Task: estimate the HISS result for the point defect Au_Ga in beta-gallium oxide (on Ga bonded to 6 O at 2.00 Å on average, magnetization 0 μB per cell at charge +2 and 1 μB per cell at charge +1) (remark: such barriers missed their lab check, and real ones can be far lower).
Answer: Marcus barrier for electron capture in charge state +2 0.75 eV